Computed values

Crystal	Symmetry	System	Theory	Remark	Isotropic ²⁹Si hyperfine coupling a [MHz]	Axial ²⁹Si hyperfine coupling b (A∥ = a + 2b) [MHz]
diamond cubic Si	Fd-3m	Ga on Si's site next to Sn on Si's site, charge 0, spin 1/2, about C3v symmetry, nucleus: Si with 3 Si at 2.34 to 2.36 Å and 1 Ga at 2.36 Å, 3.94 Å from the atom with the most spin, mean of 3 alike	PBEsol on HSE06 geometries	probably depends on the cell's size; the isotropic part lacks core polarization	-0.32	-2.61
4H-SiC	P6$_3$mc	fluorine substitutional on carbon complexed with a boron substitutional on carbon, 4H polytype, charge +1, spin 1/2, on the quasi-cubic site of C and the quasi-cubic site of C, about C1 symmetry, nucleus: Si with 4 C at 1.87 to 1.89 Å, 2.91 Å from the atom with the most spin	DD-PBE0 on HSE06 geometries	this charge is never the stable one; the isotropic part lacks core polarization	-31.3	-1.81